Simulation summary

[r2SCAN meta-GGA] IrY4Si3 (#25): mean atoms-in-molecules (AIM) charge on Y = 1.57 e, mean atoms-in-molecules (AIM) charge on Ir = -2.37 e, mean atoms-in-molecules (AIM) charge on Si = -1.31 e